Computed values

interstitially incorporated H close to where the SiO2 film meets the Si(001) substrate in model 2 (bonded to 2 Si (charge +1) or 1 Si (charge -1), 1.3 Å into Si from interface 1) was studied in TASK (remark: one site in one model; the same calculation in HSE06 missed its lab check), where its effective Hubbard correlation energy U of the defect at charge 0 equals 0.29 eV.
Within PBEsol at r2SCAN's lattice, Al-site Mg complexed with O-site N in rhombohedral perovskite LaAlO3 (charge +2, C1 symmetry, local vibrational mode: the 2nd highest of 2 found about its light atoms) (remark: its lab check passed, but had no case like this) is found to have an ω_harm of 863 cm⁻¹.
P migration by the interstitial mechanism in TaC (space group Fm-3m) (at rest P takes a site of C and pushes that atom out) was studied in r2SCAN + harmonic transition-state theory (remark: not checked against measurements; the small cell strains the interstitial, raising its energy; the small cell strains the saddle, raising its energy; most of the impurity would be trapped at vacancies, so a measured diffusivity would be lower; reaching this path from the most stable site may cost more), where its log10 of the diffusion coefficient in m²/s at 100 °C equals -44.8, its log10 of the diffusion coefficient in m²/s at 400 °C equals -28.2, its log10 of the diffusion coefficient in m²/s at 800 °C equals -20.6, its diffusion activation energy Q (from the slope of the Arrhenius plot at 400 °C) equals 2.75 eV and its log10 of the diffusion pre-exponential factor D0 (m²/s) at 400 °C equals -7.6.
Within RPBE on r2SCAN geometries, vacancy-mediated Mn diffusion in C1 Mo1 (space group No. 187) (substituting for Mo, as a complex with a vacant Mo site) is found to have a magnetic moment of Mn at the transition state of 1.30 Bohr magnetons.
Si-site Ga complexed with H at an interstitial site in 4H-SiC (space group No. 186) (4H polytype, charge -1, spin 1/2, on the quasi-cubic site of Si, about Cs symmetry, nucleus: H with 3 Si at 1.95 to 2.00 Å and 3 C at 2.07 to 2.11 Å, part of the defect and with the most spin) was studied in DD-PBE0 on HSE06 geometries (remark: this charge is never the stable one), where its isotropic component of the ¹H hyperfine tensor equals 1007 MHz, its ¹H anisotropic hyperfine constant b (A∥ = a + 2b) equals 0.63 MHz and its Voronoi spin population of the atom equals 0.466 electrons.
a Si dangling bond back-bonded to three Si atoms near the HfSiO4/Si(001) interface (0.5 Å into the Si from interface 2, the lower (001) face of Si against HfSiO4, total charge 0, reaction: Si• + H2O → Si-OH + H) was studied in RPBE + transition-state theory with a kT/h prefactor (remark: one path at one site in one model; the released atom ends up bonded, not free; an end point may not be fully relaxed; more than one step, with one saddle converged; the path dips below its start; not checked against measurements), where its decadic logarithm of the forward rate constant in 1/s, corrected for zero-point energy, at 125 °C equals 4.9 and its decadic logarithm of the forward rate constant in 1/s, corrected for zero-point energy, at 400 °C equals 8.4.
Within HSE06 on r2SCAN geometries, an In atom (with a share of the trapped electrons; neighbours O at 2.19, 2.22, 2.23 and 2.23 Å; nearest metal Zn at 3.05 Å; 2.12 Å from the defect) at an O vacancy (charge 0; the missing O was bonded to 1 In and 3 Zn; nearest metals In at 2.1 Å, Zn at 2.2 Å, Zn at 2.5 Å, Zn at 2.7 Å and Zn at 3.1 Å) in amorphous In-Zn oxide (In:Zn = 1:5) (remark: such values missed their lab check, which had only other elements; a learned potential made the glass; it may ionize in a larger cell) is found to have a ¹¹⁵In NMR quadrupolar coupling parameter C_Q of 81 MHz and an electric-field-gradient (EFG) asymmetry η of 0.42.
Within BEEF-vdW on rescaled rev-vdW-DF2 geometries, outward diffusion of B at the Ni/Si-terminated NiSi(010) surface (axes b < a < c, 1.7 B atoms/nm², from its most stable site up to 2.15 Å deep to that on the surface) (remark: not checked against measurements; a host atom moved far off its site; metastable, as a structure with a displaced host atom lies over 1 eV lower) is found to have a zero-point-exclusive overall barrier height of 0.48 eV.
In-site Be complexed with a vacant P site in zinc-blende InP (space group No. 216) (charge 0, atom: In with 3 P at 2.60 to 2.66 Å and 1 In at 3.17 Å, 2.1 Å from the defect) was studied in PBEsol ΔSCF on r2SCAN geometries (remark: such values missed their lab check, which had only other elements; one k-point can split like atoms by about 0.3 eV), where its In 3d core-electron binding energy shift (ΔCEBE) relative to the pristine lattice equals -0.08 eV.
Within binary-encounter-Bethe (BEB) theory on G0W0 levels//ωB97X-D3(BJ), gaseous NbI (name: niobium monoiodide) (remark: not checked against measurements) is found to have a k_ion (Maxwellian electrons, kBT = 2 eV) of 1.8e-15 m³/s, a k_ion (Maxwellian electrons, kBT = 3 eV) of 9.5e-15 m³/s, a k_ion (Maxwellian electrons, kBT = 5 eV) of 4.1e-14 m³/s and a k_ion (Maxwellian electrons, kBT = 10 eV) of 1.4e-13 m³/s.
A Mo atom (in ClMoO2; bonded to 2 O and Cl, and to C of the surface) of the adsorbed product of the step C-H* + MoO2Cl2 → C-MoO2Cl* + HCl on diamond (111) capped by a monolayer of H, one on each top C (1.14 nm⁻² coverage) was studied in r2SCAN+rVV10 (remark: the product may have lower forms), where its bond distance R(Mo–O) equals 1.68 angstrom, its bond distance R(Mo–Cl) equals 2.29 angstrom, its Mo(adsorbate)-C(surface) bond distance equals 2.25 angstrom and its height above the topmost non-hydrogen atom of the adsorbate-free surface equals 2.3 angstrom.
Within DD-r2SCAN, Ga-site Ca complexed with Ga-site Fe in β-Ga2O3 (space group No. 12) (most stable geometry for each charge state) (remark: not checked against measurements) is found to have a (0/-1) charge transition level above the VBM of 1.62 eV, a pressure derivative of the (0/-1) level position above the valence-band maximum of 21 meV/GPa and a pressure coefficient of EC − ε(0/-1) of 24 meV/GPa.
An H atom (neighbours In at 1.91 Å (which has 5 O), In at 1.95 Å (5 O); nearest O at 2.56 and 2.57 Å) at an O vacancy holding two H (charge 0; as two H on metals; the missing O was bonded to 4 In; nearest metals In at 2.2 Å, In at 2.2 Å, In at 2.3 Å, In at 2.4 Å and Ga at 3.7 Å) in amorphous In-Ga oxide (In:Ga = 2:1) was studied in HSE06 on r2SCAN geometries (remark: such values missed their lab check, which had only other elements; a learned potential made the glass), where its nuclear quadrupole coupling constant C_Q of ²H equals 0.038 MHz and its electric-field-gradient (EFG) asymmetry η equals 0.84.
Within ωB97X-D3(BJ), the gas-phase ligand exchange WH2Cp2 + SiH3N(CH3)2 → WH(N(CH3)2)Cp2 + SiH4 is found to have an activation entropy at 298 K and 1 bar relative to the separated reactants on the singlet surface of -204.0 J/(mol K) and a change in zero-point energy on going from the free reactants to the singlet transition state of 1.3 kJ/mol.
An Al atom (in C6H19AlN3; bonded to 3 N, and to O of the surface) of reacted Al(NMe2)3 (turned into C6H19AlN3 (with H from the slab, on O)) on Si(100)-(2×1) slab with one OH at the same end of every dimer in a row and one H at the opposite end (0.85 nm⁻² coverage) was studied in HSE06 ΔSCF on r2SCAN+rVV10 geometries (remark: its lab check passed, but had no case like this; the surface is metastable, as it has a lower form; its calibration, in a metal, may not carry over; other products may be lower), where its Al 2p3/2 BE (vs. E_vac of the adsorbate-free surface, one-point calibration to experiment) equals 77.94 eV.
Within r2SCAN+rVV10//rev-vdW-DF2, CoCl2(ad) → CoCl(ad) + Cl(ad) on Al/Co-terminated CoAl(110) precovered with CH3 at 6.6 × 10¹⁴ cm⁻² (slab cell with a surface area of 0.91 nm²) (remark: the same calculation in rev-vdW-DF2 missed its lab check on clean surfaces' barriers; the energy of spin polarization is rev-vdW-DF2's; the layer rearranges into a higher form than its reference, and a lower one may exist; the slab's lower magnetic state isn't used; may be off by tenths of an eV, from the treatment of spin) is found to have a transition-state energy relative to the adsorbed reactant of 0.69 eV.